Calculated properties

When Sn2NiCo (space group Pmm2, #25) ([100] axis strained uniaxially by -1.2%) is calculated with DFT-PBE, the atomic volume is 16.7 Å3/atom.